Calculated properties

| Crystal | Symmetry | System | Theory | Remark | Result |
|---|---|---|---|---|---|
| hydroxylated monoclinic ZrO2(-111), with 4.5 bridging OH per nm² | - | reaction [C4H9S]* + Ru(tmm)(CO)3 → [C4H9S]Ru(tmm)(CO)2* + CO (Ru(tmm)(CO)3 = tricarbonyl(trimethylenemethane)ruthenium) at a full inhibitor layer of butanethiol (bound by BuSH + OH* → C4H9S* + H2O; 3.0 per nm²), 1.33 nm² cell | ωB97M-V//r2SCAN+rVV10 | not checked against measurements; an unconfirmed saddle | E_TS − E(separated reactants) 0.84 eV; activation barrier relative to the adsorbed state 1.85 eV |
| interstitial O at the asymmetric 52.2° grain boundary (3 -4 0)/(2 -11 10) (Σ75) in fcc Rh | - | site ranked 52 of 164 from the most stable by a learned potential, 0.92 solute atoms per nm² | RPBE | not checked against measurements; the solute changed the boundary's structure | segregation energy E_seg, referenced to the lowest-energy site in bulk Rh (negative means segregation is favorable) -0.92 eV |
| (0001) surface of fluorinated α-Al2O3, 15.3 F atoms/nm² | - | ligand transfer F* + GeCl4 → Cl* + GeFCl3, which hands Cl to a top Al atom (originally bonded to 3 O and 3 F), 1.37 nm² cell | r2SCAN+rVV10 | not checked against measurements; a surface atom is also pulled from its site; the product has a lower form | ΔE_r from isolated reactants to desorbed products 2.94 eV; desorption energy of the product molecule 0.72 eV |
| gaseous InCl3(NHMe2) | - | name: trichloro(dimethylamine)indium | ωB97M-V without VV10//ωB97X-D3(BJ) | - | μ_tot 6.32 D |
| ScBr3 | R-3, #148 | - | optB88-vdW//rev-vdW-DF2 | not checked against measurements; has imaginary modes | Gibbs energy of formation, harmonic approximation, 200 °C, Br2 pressure 1 bar, from solid Sc -1.780 eV atom⁻¹; Gibbs energy of formation, harmonic approximation, 300 °C, Br2 pressure 1 bar, from solid Sc -1.722 eV atom⁻¹; Gibbs energy of formation, harmonic approximation, 400 °C, Br2 pressure 1 bar, from solid Sc -1.665 eV atom⁻¹ |
| Ba-doped tetragonal (P42/nmc) ZrO2 with Ba on 3.12% of cation sites and compensating vacancies on 1.56% of O sites | - | clamped to the polar phase's (111) plane at -1% biaxial strain, in its own lowest orientation, one quasi-random Zr31BaO63 cell | LDA | not checked against measurements | mean optical dielectric constant 5.54 |
| Si-N hydrolysis in Si(OH)3-NHSiH3 (SiN cluster model, aqueous, ethylenediamine-assisted) | - | 3 further explicit waters, etchant at 1 mol/L, associative path | PBE0-D3(BJ)/SMD//B3LYP-D4 | this method missed its lab check | G(product complex) − G(separated reactants) at 25 °C -17.1 kJ mol⁻¹ |
| amorphous SiO2 film surface with an areal OH density of 4.1/nm² | - | trimethylindium adsorbed, 1.45 nm² cell | rev-vdW-DF2//r2SCAN+rVV10 | not checked against measurements; one patch of a glass that a learned potential made; the slab has a lower form | adsorption energy of the intact molecule, negative when bound -0.62 eV |